Within LDA (VWN), CuSiTa in P63/mmc, No. 194 is found to have an average DOS within approximately ±0.2 eV of the Fermi level of 0.305 states/eV per atom. Cu2S2SnTe in Imm2, No. 44 was studied in WC, where its E_form equals -0.21 eV per atom.